Computed values

[SevenNet-l3i5 (machine-learned potential)] Zn2Zr4NiPdIn2 in Amm2 (remark: doubtful: it relaxed to a cell whose proportions differ from the given one's by over 8%): formation energy per atom = -0.42 eV/atom